1. RuLa2Ca (space group R3m): DFT (r2SCAN) DOS at the Fermi level 0.58 per eV per atom, unenhanced Sommerfeld coefficient γ 5.44 mJ/(mol K²)
2. calcium metatantalate (CaTa2O6) (space group P42/mnm), 300 K: DFT (r2SCAN) four-phonon scattering as a percentage of all scattering of heat-carrying phonons 19, 100 × κ_C/(κ_P + κ_C) 18
3. NiTeO2 (space group R-3m): DFT (r2SCAN) Curie–Weiss temperature -29 K
4. SrAu2Zn (space group R-3m): DFT (r2SCAN) V_zz at the Au nucleus 20.7 ×10²¹ V/m², Au quadrupolar asymmetry parameter η_Q 0.00
5. HgAg2GeS4 (space group I-42m): DFT (r2SCAN) V_zz at the Hg nucleus 16.1 ×10²¹ V/m², Hg quadrupolar asymmetry parameter η_Q 0.00, magnitude of the Hg quadrupole coupling constant 151 MHz, highest Hg NQR frequency 75.5 MHz
6. β-gallium(II) sulfide, mobile holes (h⁺): HSE06 with spin–orbit coupling Seebeck coefficient S at T = 300 K and doping concentration 1e+21 cm⁻³ 28 μV/K
7. PtPdTi2 (space group P4/mmm): DFT (r2SCAN) V_zz at the Pt nucleus -4.55 ×10²¹ V/m², Pt quadrupolar asymmetry parameter η_Q 0.00
8. palladium nitrate (Pd(NO3)2) (space group P21/c), Gd atom occupying a Pd lattice site (Gd_Pd), in equilibrium with the competing phases the host would decompose into: r²SCAN+rVV10 with HSE06 band edges defect formation enthalpy with the Fermi energy at midgap 2.53 eV
9. MnAg3Na3Cl8 (space group R-3m): r²SCAN with spin–orbit coupling orbital magnetic moment of manganese with spins along [110] 0.005 μB, m_orb(Mn) for M ∥ [1 −1 −0.42] 0.005 μB
10. 6R-calcium digermanide (space group R-3m): HSE06 with spin–orbit coupling thermopower S (undoped, c direction, 900 K) 2 μV/K
11. Ir2Sm5O12 (space group C2/m): hybrid DFT (HSE06) (remark: 4f moments left out) size of the largest magnetic moment inside any iridium atomic sphere 0.82 μB, size of the largest magnetic moment inside any oxygen atomic sphere 0.14 μB
12. AlAu3Ag7 (space group P3m1): DFT (r2SCAN) V_zz at the Au nucleus 11.5 ×10²¹ V/m², Au quadrupolar asymmetry parameter η_Q 1, magnitude of the Au quadrupole coupling constant 152 MHz, highest Au NQR frequency 87.7 MHz
13. Ge3As2Se6 (space group R-3m), n-type conduction: HSE06 with spin–orbit coupling Seebeck coefficient S at T = 900 K and doping concentration 1e+18 cm⁻³ -5 μV/K, Seebeck coefficient S at T = 900 K and doping concentration 1e+21 cm⁻³ -122 μV/K
14. Tl2NiI2Cl2 (space group Fmmm): hybrid DFT (HSE06) calculated energy gap 1.67 eV
15. OsF6 (space group Pnma): r²SCAN+rVV10 net magnetic moment μ 0.00 μB/atom
16. NpPa2Na3N6 (space group C2/m): DFT (r2SCAN) Np 5f PDOS per atom integrated over occupied states 3.7, Np 5f-band center vs. VBM (occupied states) -1.29 eV, N 2p PDOS per atom integrated over occupied states 3.9, N 2p-band center vs. VBM (occupied states) -2.53 eV
17. Sn2Au2Pd (space group C2/c): DFT (r2SCAN) magnitude of the Au quadrupole coupling constant 133 MHz, highest Au NQR frequency 68.1 MHz
18. molybdenum sulfide selenide (MoSeS) (space group P-6m2): r²SCAN with spin–orbit coupling (remark: The undoped crystal's own electrons and holes change the coefficient by 10 μV/K or more up to 10¹⁸ per cm³ at 600 K and up to 10¹⁹ at 900 K, and the second set's often at heavier doping and lower temperature too. Those values hang on the gap, and on giving electrons and holes the same relaxation time. r2SCAN usually makes a gap too narrow. HSE06 gives these bands a gap of 0.97 eV) undoped electrical conductivity over relaxation time along the a axis at 300 K 1.5e-05 ×10¹⁸ per Ω m s, σ_cc/τ at zero doping and T = 300 K 3.8e-06 ×10¹⁸ per Ω m s
19. tetragonal yttrium dicarbide, 600 K: DFT (r2SCAN) median lifetime of phonons carrying heat along the worst-conducting direction 7.8 ps
20. chalcopyrite zinc germanium arsenide (space group I-42d): DFT (r2SCAN) hole-polaron mass m_pol 0.24 m_e
21. 1L Bi2Te3/Ga(010): r²SCAN+rVV10 with HSE06 band edges (remark: this method failed a lab check: a barrier's change between two contacts, against spectra) Schottky barrier height for electrons -0.873 eV, Schottky barrier height for holes 1.311 eV
22. junction between Ge0.9375Sn0.0625 and Si0.875Sn0.125 on a (001) Ge substrate: HSE06 with spin–orbit coupling (remark: the electron barrier from the first layer into the second missed its lab check) calculated energy gap of Si0.875Sn0.125 0.733 eV
23. MgSe0.375Te0.625/ZnTe on ZnTe(001): HSE06 with spin–orbit coupling (remark: the hole barrier from the first layer into the second missed its lab check) E_v(MgSe0.375Te0.625) - E_v(ZnTe) -0.863 eV
24. Ba4InNbO8 (space group Cmmm): DFT (r2SCAN) hole-polaron mass m_pol 6.5 m_e